Calculated properties

Q: What does r2SCAN ΔSCF give for the (V_Ga + Si_In) complex in CuAu-I ordered InGaAs₂ (In and Ga in alternate (001) planes (the real alloy is mostly random), charge -2, atom: As with 1 Si at 2.36 Å, 1 Ga at 2.49 Å and 1 In at 2.63 Å, 2.4 Å from the defect) (remark: such values missed their lab check; one k-point can split like atoms by about 0.3 eV)?
A: The As 3d core-level binding energy shift from the defect-free crystal is -0.56 eV, the initial-state term of ΔEB(As 3d) (defective minus perfect crystal) is -0.60 eV and the final-state relaxation contribution to the As 3d BE shift from the perfect-lattice value is 0.04 eV.

Q: What does HSE06 ΔSCF on r2SCAN geometries give for the (As_B + As_B) complex in cubic boron monoarsenide (charge 0, atom: As with 5 As at 2.36 to 2.64 Å, part of the defect) (remark: such values missed their lab check; one k-point can split like atoms by about 0.3 eV)?
A: The As 3d core-level binding energy shift from the defect-free crystal is -0.42 eV.

Task: estimate the r2SCAN ΔSCF on HSE06 geometries result for an As atom (bonded to 2 Ga at 2.52 to 2.56 Å, 1 As at 2.57 Å and 1 In at 2.78 Å; 1.8 Å from the defect's centre; 1.4 Å into the In0.5Ga0.5As from the interface) at an As dangling bond (backed by two Ga and one In) with added F (charge 0; 0.3 Å into the amorphous Al2O3 from the interface) in a stack of In₀.₅Ga₀.₅As(110)–Al₂O₃ interface structure (remark: atoms' shifts narrowly missed their lab check; one small model of the interface; the alloy is an ordered stand-in; the passivant doesn't stay bonded at the defect; the defect has rebonded away from its first site).
Answer: As 3d binding energy minus its average over interior sites of the In₀.₅Ga₀.₅As without the defect 0.35 eV